[PET-OMat-S (machine-learned potential)] MgRhAs2 (space group R3m): heat of formation = -0.08 eV atom⁻¹
[GGA-PBE] PtNi3 (space group Fm-3m) (remark: doubtful): net magnetization = 0.48 μB per atom; vs experiment: Ni0.75Pt0.25 (alloy): saturation moment per atom 0.44 μB
[LAK] MoWS2Te2 (space group P3m1): calculated VBM–CBM gap = 0.66 eV
[PET-OMat-S (machine-learned potential)] CrHfN2 (space group P-6m2): heat of formation = -0.84 eV atom⁻¹